First-principles data

triclinic BaSc₂Te₄O₁₂ in P-1, -2.4% uniaxial strain along [100]
functional: mBEEF
threshold energy for strong absorption (10 per micrometer): 4.293 eV
reflectance at 589 nm: 11.48 %
refractive index at a wavelength of 589 nm: 2.025
extinction coefficient at 589 nm: 0.000
refractive index at a wavelength of 193 nm: 2.229
extinction coefficient at 193 nm: 1.230

MoO3 in P-421m
functional: DFT (r2SCAN)
threshold energy for strong absorption (10 per micrometer): 2.896 eV
reflectance at 589 nm: 21.23 %
refractive index at a wavelength of 589 nm: 2.709
extinction coefficient at 589 nm: 0.015
refractive index at a wavelength of 193 nm: 1.745
extinction coefficient at 193 nm: 0.913
experimental value: MoO3 (Pnma): refractive index 2.3

cubic GeSnO₃ in Pm-3m
functional: rev-vdW-DF2+U
threshold energy for strong absorption (10 per micrometer): 2.915 eV
reflectance at 589 nm: 26.04 %
refractive index at a wavelength of 589 nm: 3.084
extinction coefficient at 589 nm: 0.000
refractive index at a wavelength of 193 nm: 0.763
extinction coefficient at 193 nm: 1.159

rhombohedral lutetium(III) telluride (Lu₂Te₃) in R-3m
functional: MGGAC
threshold energy for strong absorption (10 per micrometer): 2.552 eV
reflectance at 589 nm: 26.57 %
refractive index at a wavelength of 589 nm: 3.128
extinction coefficient at 589 nm: 0.014
refractive index at a wavelength of 193 nm: 1.779
extinction coefficient at 193 nm: 1.407

monoclinic Mg₂Ta₂O₇ in C2/m
functional: SOGGA
threshold energy for strong absorption (10 per micrometer): 4.527 eV
reflectance at 589 nm: 11.90 %
refractive index at a wavelength of 589 nm: 2.053
extinction coefficient at 589 nm: 0.000
refractive index at a wavelength of 193 nm: 2.402
extinction coefficient at 193 nm: 0.721

ZnSnSSe in P63mc
functional: hybrid DFT (HSE06)
threshold energy for strong absorption (10 per micrometer): 2.353 eV
reflectance at 589 nm: 27.38 %
refractive index at a wavelength of 589 nm: 3.173
extinction coefficient at 589 nm: 0.250
refractive index at a wavelength of 193 nm: 1.951
extinction coefficient at 193 nm: 1.889

monoclinic InAl₄BAs₆ in Cm, on the lattice of InAl4BP6
functional: DFT (PBEsol)
threshold energy for strong absorption (10 per micrometer): 2.663 eV
reflectance at 589 nm: 34.08 %
refractive index at a wavelength of 589 nm: 3.794
extinction coefficient at 589 nm: 0.198
refractive index at a wavelength of 193 nm: 1.272
extinction coefficient at 193 nm: 2.846

tetragonal MgCd₂Zn₂O₅ in I-4m2, -0.8% biaxial strain in the (001) plane
functional: DFT (r2SCAN)
threshold energy for strong absorption (10 per micrometer): 2.592 eV
reflectance at 589 nm: 13.04 %
refractive index at a wavelength of 589 nm: 2.048
extinction coefficient at 589 nm: 0.361
refractive index at a wavelength of 193 nm: 1.924
extinction coefficient at 193 nm: 0.569